First-principles data

PBEsol on HSE06 geometries run on quartz (SiO₂) [No. 154], F dopant on an O site adjacent to a F interstitial (F_O–Fᵢ), charge -1, spin 1/2, about C1 symmetry, nucleus: Si with 3 O at 1.63 to 1.65 Å, with the most spin (remark: this charge is never the stable one) finished: Voronoi atomic spin population ρ = 0.534 electrons
HSE06 run on diamond cubic Si [Fd-3m], Tc on Si's site, charge 0, spin 1/2, about D2d symmetry, nucleus: Si with 4 Si at 2.36 Å, 7.69 Å from the atom with the most spin, mean of 4 alike finished: Voronoi atomic spin population ρ = 0.002 electrons
r2SCAN on HSE06 geometries run on wurtzite GaN [No. 186], N vacancy (VN), charge 0, spin 1/2, about Cs symmetry, nucleus: N with 4 Ga at 1.94 to 1.95 Å, 3.82 Å from the atom with the most spin, mean of 2 alike finished: Voronoi atomic spin population ρ = 0.040 electrons
r2SCAN on HSE06 geometries run on wurtzite AlN, C dopant on a N site adjacent to a H interstitial (C_N–Hᵢ), charge +1, spin 1/2, about Cs symmetry, nucleus: C with 1 H at 1.10 Å and 4 Al at 2.00 to 2.22 Å, part of the defect and with the most spin finished: Voronoi atomic spin population ρ = 0.531 electrons
HSE06 run on zircon-type HfSiO₄, oxygen divacancy (VO–VO), charge +1, spin 1/2, about C2v symmetry, nucleus: Si with 4 O at 1.62 to 1.65 Å, 5.43 Å from the atom with the most spin, mean of 2 alike finished: Voronoi atomic spin population ρ = 0.003 electrons, site-projected net spin of s character (PAW sphere) = 0.001 electrons, site-projected net spin of p character (PAW sphere) = 0.001 electrons, d-projected spin magnetization within the atom's PAW sphere = 0.001 electrons
r2SCAN on HSE06 geometries run on monoclinic HfO₂ [No. 14], Si dopant on a Hf site adjacent to a Hf vacancy (SiHf–VHf), charge -3, spin 1/2, about C1 symmetry, nucleus: Hf with 7 O at 2.04 to 2.24 Å, 2.21 Å from the atom with the most spin finished: Voronoi atomic spin population ρ = -0.010 electrons
DD-PBE0 on HSE06 geometries run on zincblende SiC, N dopant on a C site adjacent to a C vacancy (NC–VC), 3C polytype, charge 0, spin 1/2, about Cs symmetry, nucleus: Si with 3 C at 1.87 to 1.92 Å and 1 Si at 2.64 Å, with the most spin, mean of 2 alike finished: Voronoi atomic spin population ρ = 0.216 electrons
HSE06 run on rutile SnO₂, Fe dopant on a Sn site (FeSn), charge +1, spin 3/2, about D2h symmetry, nucleus: Fe with 6 O at 1.90 to 1.93 Å, part of the defect and with the most spin (remark: the ground state is unsure) finished: Voronoi atomic spin population ρ = 3.155 electrons, site-projected net spin of s character (PAW sphere) = 0.020 electrons, site-projected net spin of p character (PAW sphere) = 0.034 electrons, d-projected spin magnetization within the atom's PAW sphere = 3.083 electrons
PBEsol on HSE06 geometries run on β-Si₃N₄ [No. 176], As dopant on a N site (AsN), charge -1, spin 1/2, on the N site with 3 Si at a mean 1.74 Å, about C1 symmetry, nucleus: Si with 4 N at 1.71 to 1.74 Å, 3.2 Å from the atom with the most spin (remark: this charge is never the stable one) finished: Voronoi atomic spin population ρ = 0.034 electrons
HSE06 run on Si2N2O [Cmc21], Al on Si's site next to a vacancy of O, charge 0, spin 1/2, about C1 symmetry, nucleus: Si with 3 N at 1.71 Å, with the most spin (remark: this charge is never the stable one) finished: Voronoi atomic spin population ρ = 0.445 electrons, site-projected net spin of s character (PAW sphere) = 0.040 electrons, site-projected net spin of p character (PAW sphere) = 0.100 electrons, d-projected spin magnetization within the atom's PAW sphere = 0.021 electrons
DD-PBE0 on HSE06 geometries run on diamond-cubic Ge, lattice vacancy adjacent to an O interstitial (V_Ge–Oᵢ), at the measured lattice, charge -1, spin 1/2, about Cs symmetry, nucleus: Ge with 3 Ge at 2.46 to 2.55 Å, 3.19 Å from the atom with the most spin (remark: probably depends on the cell's size; sensitive to the k-mesh) finished: Voronoi atomic spin population ρ = 0.149 electrons
HSE06 run on zinc-blende SiGe [F-43m], vacancy of Ge next to a vacancy of Si, an ordered alloy, charge -2, spin 1, about Cs symmetry, nucleus: Si with 3 Ge at 2.47 to 2.62 Å and 2 Si at 2.77 to 2.79 Å, 4.33 Å from the atom with the most spin finished: Voronoi atomic spin population ρ = 0.017 electrons, site-projected net spin of s character (PAW sphere) = 0.007 electrons, d-projected spin magnetization within the atom's PAW sphere = 0.001 electrons